Within PET-OMat-S (machine-learned potential), orthorhombic Ti$_{3}$VO$_{8}$ (Immm, #71) is found to have a mixing energy relative to VO$_{2}$ and TiO$_{2}$ in the P42/mnm structure of 11.10 meV atom⁻¹.